Simulation summary

Formula & Case & Functional & Remark & Result \\
\hline
Mg + Cu system (two neutral atoms in free space) & lowest electronic state found, classical scattering by the repulsive part of the potential, by centre-of-mass energy & scalar-relativistic MP2 & not checked against measurements & momentum-transfer cross section at 100 eV 2.82 Å²; momentum-transfer cross section at 300 eV 1.68 Å²; momentum-transfer cross section at 1000 eV 0.802 Å²; momentum-transfer cross section at 3000 eV 0.367 Å² \\
C + Se system (two neutral atoms in free space) & lowest electronic state found, classical scattering by the repulsive part of the potential, by centre-of-mass energy & scalar-relativistic ωB97M-V & not checked against measurements & momentum-transfer cross section at 100 eV 2.36 Å²; momentum-transfer cross section at 300 eV 1.31 Å²; momentum-transfer cross section at 1000 eV 0.594 Å²; momentum-transfer cross section at 3000 eV 0.250 Å² \\
Al + Se system (two neutral atoms in free space) & lowest electronic state found, classical scattering by the repulsive part of the potential, by centre-of-mass energy & scalar-relativistic CCSD(T) & not checked against measurements; the basis may hold a barely bound electron too tightly & momentum-transfer cross section at 1000 eV 0.952 Å²; momentum-transfer cross section at 3000 eV 0.436 Å² \\
an isolated pair of neutral Te and Cs atoms & lowest electronic state found, classical scattering by the repulsive part of the potential, by centre-of-mass energy & scalar-relativistic Hartree-Fock & not checked against measurements & momentum-transfer cross section at 100 eV 6.63 Å²; momentum-transfer cross section at 300 eV 4.04 Å²; momentum-transfer cross section at 1000 eV 2.21 Å²; momentum-transfer cross section at 3000 eV 1.16 Å² \\
H + In system (two neutral atoms in free space) & lowest electronic state found, classical scattering by the repulsive part of the potential, by centre-of-mass energy & scalar-relativistic r2SCAN & not checked against measurements & momentum-transfer cross section at 100 eV 1.11 Å²; momentum-transfer cross section at 300 eV 0.531 Å²; momentum-transfer cross section at 1000 eV 0.196 Å²; momentum-transfer cross section at 3000 eV 0.0627 Å² \\
an isolated pair of neutral Ge and In atoms & lowest electronic state found, classical scattering by the repulsive part of the potential, by centre-of-mass energy & scalar-relativistic r2SCAN & not checked against measurements & momentum-transfer cross section at 100 eV 4.49 Å²; momentum-transfer cross section at 300 eV 2.91 Å²; momentum-transfer cross section at 1000 eV 1.61 Å² \\
Li + Se system (two neutral atoms in free space) & lowest electronic state found, classical scattering by the repulsive part of the potential, by centre-of-mass energy & scalar-relativistic Hartree-Fock & not checked against measurements & momentum-transfer cross section at 100 eV 1.79 Å²; momentum-transfer cross section at 300 eV 0.910 Å²; momentum-transfer cross section at 1000 eV 0.361 Å²; momentum-transfer cross section at 3000 eV 0.134 Å² \\
an isolated pair of neutral H and W atoms & lowest electronic state found, classical scattering by the repulsive part of the potential, by centre-of-mass energy & scalar-relativistic MP2 & not checked against measurements & momentum-transfer cross section at 100 eV 1.18 Å² \\
La + Tl system (two neutral atoms in free space) & lowest electronic state found, classical scattering by the repulsive part of the potential, by centre-of-mass energy & scalar-relativistic MP2 & not checked against measurements & momentum-transfer cross section at 100 eV 6.26 Å²; momentum-transfer cross section at 300 eV 4.02 Å² \\
an isolated pair of neutral Cl and Hf atoms & lowest electronic state found, classical scattering by the repulsive part of the potential, by centre-of-mass energy & scalar-relativistic PBE0 & not checked against measurements & momentum-transfer cross section at 100 eV 4.15 Å²; momentum-transfer cross section at 300 eV 2.54 Å²; momentum-transfer cross section at 1000 eV 1.34 Å²; momentum-transfer cross section at 3000 eV 0.692 Å² \\
an isolated pair of neutral Mn and Rh atoms & lowest electronic state found, classical scattering by the repulsive part of the potential, by centre-of-mass energy & scalar-relativistic LDA & not checked against measurements & momentum-transfer cross section at 100 eV 3.62 Å²; momentum-transfer cross section at 300 eV 2.37 Å²; momentum-transfer cross section at 1000 eV 1.36 Å²; momentum-transfer cross section at 3000 eV 0.725 Å² \\
an isolated pair of neutral Co and Ta atoms & lowest electronic state found, classical scattering by the repulsive part of the potential, by centre-of-mass energy & scalar-relativistic PBE0 & not checked against measurements & momentum-transfer cross section at 100 eV 3.86 Å²; momentum-transfer cross section at 300 eV 2.58 Å²; momentum-transfer cross section at 1000 eV 1.53 Å²; momentum-transfer cross section at 3000 eV 0.859 Å² \\